Computed values

Br–Si bond scission of SiBr* to Br* + Si* over the Si termination of tetragonal MoSi<sub>2</sub>(112) by harmonic transition-state theory on r²SCAN+rVV10//rev-vdW-DF2 (remark: the same calculation in rev-vdW-DF2 missed its lab check on barriers; the surface itself rearranges) -> log10 of the forward rate constant in s⁻¹ (200 °C) 9.2, log10 of the forward rate constant in s⁻¹ (300 °C) 9.7, log10 of the forward rate constant in s⁻¹ (400 °C) 10.1
breakdown of CHCN already adsorbed on copper (111) into CH* and CN* by harmonic transition-state theory on RPBE//rev-vdW-DF2 -> log10 of the forward rate constant in s⁻¹ (200 °C) -0.8, log10 of the forward rate constant in s⁻¹ (300 °C) 1.8, log10 of the forward rate constant in s⁻¹ (400 °C) 3.6, log10 of the backward rate constant in s⁻¹ (300 °C, per site at unit coverages) 4.4
ScCl* + H* → Sc* + HCl* over the Al/Sc-terminated Al<sub>3</sub>Sc (111) surface by harmonic transition-state theory on r²SCAN+rVV10//rev-vdW-DF2 (remark: the same calculation in rev-vdW-DF2 missed its lab check on barriers; no saddle, and the path may rise further) -> log10 of the forward rate constant in s⁻¹ (200 °C, per site at unit coverages) -19.0, log10 of the forward rate constant in s⁻¹ (300 °C, per site at unit coverages) -13.1, log10 of the forward rate constant in s⁻¹ (400 °C, per site at unit coverages) -9.0, log10 of the backward rate constant in s⁻¹ (300 °C, per site at unit coverages) 11.5
breakdown of MoO(C<sub>2</sub>H<sub>4</sub>)Cl<sub>3</sub> already adsorbed on molybdenum (110) into MoOCl<sub>3</sub>* and C<sub>2</sub>H<sub>4</sub>* by harmonic transition-state theory on optB88-vdW//rev-vdW-DF2 (remark: the same calculation in rev-vdW-DF2 missed its lab check on barriers; only an estimate, as no saddle converged) -> log10 of the forward rate constant in s⁻¹ (200 °C) 2.7, log10 of the forward rate constant in s⁻¹ (300 °C) 4.9, log10 of the forward rate constant in s⁻¹ (400 °C) 6.3, log10 of the backward rate constant in s⁻¹ (300 °C, per site at unit coverages) -1.6
loss of one H atom from adsorbed CH<sub>3</sub>CHCH to the Rh(111) surface, leaving CH<sub>3</sub>CCH* and H* by harmonic transition-state theory on r²SCAN+rVV10//rev-vdW-DF2 (remark: the same calculation in rev-vdW-DF2 missed its lab check on barriers; the slab's lower magnetic state isn't used) -> log10 of the forward rate constant in s⁻¹ (200 °C) 11.3, log10 of the forward rate constant in s⁻¹ (300 °C) 11.6, log10 of the forward rate constant in s⁻¹ (400 °C) 11.8, log10 of the backward rate constant in s⁻¹ (300 °C, per site at unit coverages) 6.4
surface reaction MoNF<sub>2</sub>(ads) + H(ads) → MoNF(ads) + HF(ads) on Mo/N-terminated β-Mo<sub>2</sub>N(001) by harmonic transition-state theory on r²SCAN+rVV10//rev-vdW-DF2 (remark: the same calculation in rev-vdW-DF2 missed its lab check on barriers) -> log10 of the forward rate constant in s⁻¹ (200 °C, per site at unit coverages) -6.0, log10 of the forward rate constant in s⁻¹ (300 °C, per site at unit coverages) -2.5, log10 of the forward rate constant in s⁻¹ (400 °C, per site at unit coverages) -0.1, log10 of the backward rate constant in s⁻¹ (300 °C, per site at unit coverages) 10.3
reaction cyclo[CH2CHCHCHCHCH]* → C6H6* + H* on Al-terminated γ-TiAl(110) by harmonic transition-state theory on RPBE//rev-vdW-DF2 -> log10 of the forward rate constant in s⁻¹ (200 °C) 6.7, log10 of the forward rate constant in s⁻¹ (300 °C) 7.9, log10 of the forward rate constant in s⁻¹ (400 °C) 8.7, log10 of the backward rate constant in s⁻¹ (300 °C, per site at unit coverages) -2.5
loss of one Cl atom from adsorbed AlHCl<sub>2</sub> to the surface, forming AlHCl* and Cl*, on Al-terminated CuAl<sub>2</sub>(001) (θ phase) by harmonic transition-state theory on r²SCAN+rVV10//rev-vdW-DF2 (remark: the same calculation in rev-vdW-DF2 missed its lab check on barriers) -> log10 of the forward rate constant in s⁻¹ (200 °C) 8.8, log10 of the forward rate constant in s⁻¹ (300 °C) 9.5, log10 of the forward rate constant in s⁻¹ (400 °C) 9.9, log10 of the backward rate constant in s⁻¹ (300 °C, per site at unit coverages) 10.6, log10 of the reaction probability per collision from the gas (300 °C) 0.0
H atom transfer from adsorbed SiH<sub>3</sub>N(CH<sub>3</sub>)<sub>2</sub> to the Si-terminated C54-TiSi<sub>2</sub>(111) surface, leaving SiH<sub>2</sub>N(CH<sub>3</sub>)<sub>2</sub>* by harmonic transition-state theory on r²SCAN+rVV10//rev-vdW-DF2 (remark: the same calculation in rev-vdW-DF2 missed its lab check on barriers) -> log10 of the forward rate constant in s⁻¹ (200 °C) 13.0, log10 of the forward rate constant in s⁻¹ (300 °C) 13.0, log10 of the forward rate constant in s⁻¹ (400 °C) 13.1, log10 of the backward rate constant in s⁻¹ (300 °C, per site at unit coverages) 9.2, log10 of the reaction probability per collision from the gas (300 °C) 0.0
Ti(NH)Br<sub>4</sub>* → Ti(NH)Br<sub>3</sub>* + Br* on N/Ti-terminated TiN(100) by harmonic transition-state theory on r²SCAN+rVV10//rev-vdW-DF2 (remark: the same calculation in rev-vdW-DF2 missed its lab check on barriers) -> log10 of the forward rate constant in s⁻¹ (200 °C) 8.2, log10 of the forward rate constant in s⁻¹ (300 °C) 8.9, log10 of the forward rate constant in s⁻¹ (400 °C) 9.4, log10 of the backward rate constant in s⁻¹ (300 °C, per site at unit coverages) 0.2
splitting of AlH(N(CH<sub>3</sub>)<sub>2</sub>)* into AlH* and N(CH<sub>3</sub>)<sub>2</sub>* on the Al/Ir termination of IrAl(110) by harmonic transition-state theory on optB88-vdW//rev-vdW-DF2 (remark: the same calculation in rev-vdW-DF2 missed its lab check on barriers; a bond is so stretched that an adsorbate may be little more than its pieces; the barrier may be far too high, as the path may not begin at the reactant's lowest pose) -> log10 of the forward rate constant in s⁻¹ (200 °C) -0.3, log10 of the forward rate constant in s⁻¹ (300 °C) 1.7, log10 of the forward rate constant in s⁻¹ (400 °C) 3.1
Ta(CH<sub>3</sub>O)<sub>3</sub>N* + H* → Ta(CH<sub>3</sub>O)<sub>2</sub>N* + CH<sub>3</sub>OH* on the N-terminated ε-TaN(10-11) surface by harmonic transition-state theory on rev-vdW-DF2 (remark: this method missed its lab check on barriers; the saddle is only one stage's, and another may be higher; DFT didn't follow the whole path) -> log10 of the forward rate constant in s⁻¹ (200 °C, per site at unit coverages) -8.9, log10 of the forward rate constant in s⁻¹ (300 °C, per site at unit coverages) -5.0, log10 of the forward rate constant in s⁻¹ (400 °C, per site at unit coverages) -2.3, log10 of the backward rate constant in s⁻¹ (300 °C, per site at unit coverages) 5.3
reaction Ni(tmeda)Cl2* + H* → Ni(tmeda)Cl* + HCl* on Ni-terminated δ-Ni2Si(100) (axes b < a < c), tmeda: tetramethylethylenediamine by harmonic transition-state theory on RPBE//rev-vdW-DF2 (remark: only an estimate, as no saddle converged) -> log10 of the forward rate constant in s⁻¹ (200 °C, per site at unit coverages) 2.3, log10 of the forward rate constant in s⁻¹ (300 °C, per site at unit coverages) 4.5, log10 of the forward rate constant in s⁻¹ (400 °C, per site at unit coverages) 6.1, log10 of the backward rate constant in s⁻¹ (300 °C, per site at unit coverages) 3.0
loss of one H atom from adsorbed CH<sub>3</sub>C(CH<sub>2</sub>)CH<sub>3</sub> to the Ru(0001) surface, leaving CH<sub>3</sub>C(CH<sub>2</sub>)CH<sub>2</sub>* and H* by harmonic transition-state theory on optB88-vdW//rev-vdW-DF2 (remark: the same calculation in rev-vdW-DF2 missed its lab check on barriers) -> log10 of the forward rate constant in s⁻¹ (200 °C) 7.6, log10 of the forward rate constant in s⁻¹ (300 °C) 8.6, log10 of the forward rate constant in s⁻¹ (400 °C) 9.3, log10 of the backward rate constant in s⁻¹ (300 °C, per site at unit coverages) 4.6, log10 of the reaction probability per collision from the gas (300 °C) 0.0
Al(CH<sub>3</sub>)<sub>2</sub>F* dissociation into Al(CH<sub>3</sub>)F* and CH<sub>3</sub>* on the Al/Ni-terminated NiAl(110) surface by harmonic transition-state theory on r²SCAN+rVV10//rev-vdW-DF2 (remark: the same calculation in rev-vdW-DF2 missed its lab check on barriers) -> log10 of the forward rate constant in s⁻¹ (200 °C) 10.1, log10 of the forward rate constant in s⁻¹ (300 °C) 10.5, log10 of the forward rate constant in s⁻¹ (400 °C) 10.8, log10 of the backward rate constant in s⁻¹ (300 °C, per site at unit coverages) 9.5, log10 of the reaction probability per collision from the gas (300 °C) 0.0
the reaction cyclo[CCH2CH2CHCH(O)CH2CH2CH]* → cyclo[CCCH2CH2CH(O)CHCH2CH2]* + H* on Ir(211) by harmonic transition-state theory on RPBE//rev-vdW-DF2 -> log10 of the forward rate constant in s⁻¹ (200 °C) 10.3, log10 of the forward rate constant in s⁻¹ (300 °C) 10.8, log10 of the forward rate constant in s⁻¹ (400 °C) 11.1, log10 of the backward rate constant in s⁻¹ (300 °C, per site at unit coverages) 6.4
CH<sub>2</sub>CHO* + O* → CHCHO* + OH* step on the (110) surface of W by harmonic transition-state theory on optB88-vdW//rev-vdW-DF2 (remark: the same calculation in rev-vdW-DF2 missed its lab check on barriers) -> log10 of the forward rate constant in s⁻¹ (200 °C, per site at unit coverages) -0.7, log10 of the forward rate constant in s⁻¹ (300 °C, per site at unit coverages) 1.6, log10 of the forward rate constant in s⁻¹ (400 °C, per site at unit coverages) 3.3, log10 of the backward rate constant in s⁻¹ (300 °C, per site at unit coverages) 8.3
the reaction SiF2I2* → SiFI2* + F* on Si-terminated CoSi2(111) by harmonic transition-state theory on rev-vdW-DF2 (remark: this method missed its lab check on barriers; the path may rise further; only an estimate, as no saddle converged) -> log10 of the forward rate constant in s⁻¹ (200 °C) 2.1, log10 of the forward rate constant in s⁻¹ (300 °C) 3.9, log10 of the forward rate constant in s⁻¹ (400 °C) 5.2, log10 of the backward rate constant in s⁻¹ (300 °C, per site at unit coverages) -2.0, log10 of the reaction probability per collision from the gas (300 °C) -9.4
the reaction SiClI3* → SiClI2* + I* on Co/Si-terminated CoSi(100) by harmonic transition-state theory on r²SCAN+rVV10//rev-vdW-DF2 (remark: the same calculation in rev-vdW-DF2 missed its lab check on barriers; an adsorbate has partly split; the slab's lower magnetic state isn't used) -> log10 of the forward rate constant in s⁻¹ (200 °C) 11.9, log10 of the forward rate constant in s⁻¹ (300 °C) 11.9, log10 of the forward rate constant in s⁻¹ (400 °C) 12.0
the reaction SiCl* → Cl* + Si* on Ni/Si-terminated NiSi(111) by harmonic transition-state theory on rev-vdW-DF2 (remark: this method missed its lab check on barriers) -> log10 of the forward rate constant in s⁻¹ (200 °C) 5.4, log10 of the forward rate constant in s⁻¹ (300 °C) 6.6, log10 of the forward rate constant in s⁻¹ (400 °C) 7.4, log10 of the backward rate constant in s⁻¹ (300 °C, per site at unit coverages) 3.3
reaction of adsorbed HCl with adsorbed O to give adsorbed OH and adsorbed Cl on the (110) surface of RhAl terminated by both Al and Rh by harmonic transition-state theory on RPBE//rev-vdW-DF2 (remark: no saddle, as the path falls straight to the products) -> log10 of the forward rate constant in s⁻¹ (200 °C, per site at unit coverages) 12.1, log10 of the forward rate constant in s⁻¹ (300 °C, per site at unit coverages) 12.0, log10 of the forward rate constant in s⁻¹ (400 °C, per site at unit coverages) 11.9, log10 of the backward rate constant in s⁻¹ (300 °C, per site at unit coverages) 6.7
elementary step CHNH* + * → CNH* + H* on Mo<sub>3</sub>Si(110) with Si termination by harmonic transition-state theory on r²SCAN+rVV10//rev-vdW-DF2 (remark: the same calculation in rev-vdW-DF2 missed its lab check on barriers) -> log10 of the forward rate constant in s⁻¹ (200 °C) 1.9, log10 of the forward rate constant in s⁻¹ (300 °C) 3.9, log10 of the forward rate constant in s⁻¹ (400 °C) 5.4, log10 of the backward rate constant in s⁻¹ (300 °C, per site at unit coverages) 7.6
the reaction Ta(N(CH3)2)5* → Ta(CH3NCH2)(N(CH3)2)4* + H* on Si-terminated TaSi2(10-12) by harmonic transition-state theory on RPBE//rev-vdW-DF2 (remark: the barrier may be too low, as DFT didn't follow the whole path; the reactant is unbound in this method, so this means little) -> log10 of the forward rate constant in s⁻¹ (200 °C) 3.8, log10 of the forward rate constant in s⁻¹ (300 °C) 4.8, log10 of the forward rate constant in s⁻¹ (400 °C) 5.5
CHNC(CH3)NC* dissociation to CNC(CH3)NC* + H* at the (0001) surface of cobalt by harmonic transition-state theory on optB88-vdW//rev-vdW-DF2 (remark: the same calculation in rev-vdW-DF2 missed its lab check on barriers) -> log10 of the forward rate constant in s⁻¹ (200 °C) 12.1, log10 of the forward rate constant in s⁻¹ (300 °C) 12.4, log10 of the forward rate constant in s⁻¹ (400 °C) 12.7, log10 of the backward rate constant in s⁻¹ (300 °C, per site at unit coverages) 6.2
transfer of a single iodine atom from adsorbed Al(CH<sub>3</sub>CH(CH<sub>2</sub>)CH<sub>3</sub>)I2 to the aluminum-terminated Al<sub>3</sub>Ti(110) surface leaving adsorbed Al(CH<sub>3</sub>CH(CH<sub>2</sub>)CH<sub>3</sub>)I by harmonic transition-state theory on optB88-vdW//rev-vdW-DF2 (remark: the same calculation in rev-vdW-DF2 missed its lab check on barriers; an adsorbate has partly split) -> log10 of the forward rate constant in s⁻¹ (200 °C) 11.7, log10 of the forward rate constant in s⁻¹ (300 °C) 11.8, log10 of the forward rate constant in s⁻¹ (400 °C) 11.9
reaction Ru(Me-amd)2(CO)* → Ru(Me-amd)2* + CO* on Al-terminated RuAl(100), Me-amd: N,N'-dimethylacetamidinate by harmonic transition-state theory on rev-vdW-DF2 (remark: this method missed its lab check on barriers) -> log10 of the forward rate constant in s⁻¹ (200 °C) -5.0, log10 of the forward rate constant in s⁻¹ (300 °C) -1.8, log10 of the forward rate constant in s⁻¹ (400 °C) 0.5, log10 of the backward rate constant in s⁻¹ (300 °C, per site at unit coverages) 10.3